DFT results

When lead metaantimonate (P-31m, No. 162) (+1.6% (10-10) biaxial strain) is calculated with DFT-r2SCAN (remark: without LO-TO splitting), the highest Γ-point phonon frequency is 652 cm-1. We ran GFN1-xTB (tight binding) on SnSi₅C₆ (Cm, No. 8) (remark: without LO-TO splitting) and found that its highest Γ-point phonon frequency is 841 cm-1. We ran optB88-vdW on CuCd (Pm-3m, No. 221) (+0.5% (001) biaxial strain) (remark: without LO-TO splitting) and found that its highest Γ-point phonon frequency is 148 cm-1. When PdPt₂Ni (Pmmm, No. 47) is calculated with SevenNet-l3i5 (machine-learned potential) (remark: without LO-TO splitting), the highest Γ-point phonon frequency is 215 cm-1. We ran PET-OMat-S (machine-learned potential) on FePtPd₆ (Cmcm, No. 63) (remark: without LO-TO splitting) and found that its highest Γ-point phonon frequency is 211 cm-1. When PdCoNi₆ (P4/mmm, No. 123) is calculated with MACE-MPA-0 (machine-learned potential) (remark: without LO-TO splitting), the highest Γ-point phonon frequency is 255 cm-1. We ran DFT-PBE on Ga2BAs3 (P3m1) (+2% biaxial strain in the (0001) plane, other dimensions held) (remark: without LO-TO splitting) and found that its highest Γ-point phonon frequency is 595 cm-1. We ran DFT-PBEsol on rhombohedral LaAlO3 (R-3c) (+3% biaxial strain in the (11-20) plane, other dimensions held) (remark: without LO-TO splitting) and found that its highest Γ-point phonon frequency is 686 cm-1. When calcite-type cobalt carbonate (uniaxial strain ε = -1.5% along [0001]) is calculated with DFT-PBE (remark: without LO-TO splitting), the highest Γ-point phonon frequency is 1337 cm-1. When YSc₂N₃ (Immm, No. 71) (at 2 gigapascals) is calculated with DFT-r2SCAN (remark: without LO-TO splitting), the highest Γ-point phonon frequency is 563 cm-1. We ran PET-OMat-S (machine-learned potential) on TaW₂N₃ (P-6m2, No. 187) (remark: without LO-TO splitting) and found that its highest Γ-point phonon frequency is 485 cm-1. When L12 ScIr₃ is calculated with DFT-PBE (remark: without LO-TO splitting), the highest Γ-point phonon frequency is 253 cm-1. When Ga₃AlP₄ (P-4m2, No. 115) is calculated with DFT (LDA) (remark: without LO-TO splitting), the highest Γ-point phonon frequency is 460 cm-1. We ran SevenNet-l3i5 (machine-learned potential) on Pt₄GeSi₃ (R3m, No. 160) (remark: without LO-TO splitting) and found that its highest Γ-point phonon frequency is 329 cm-1. When Pb₃HfTi₂O₉ (Cm, No. 8) is calculated with DFT-r2SCAN (remark: without LO-TO splitting), the highest Γ-point phonon frequency is 818 cm-1. When silver (R-3m, No. 166) is calculated with EAM (force field) (remark: without LO-TO splitting), the highest Γ-point phonon frequency is 150 cm-1.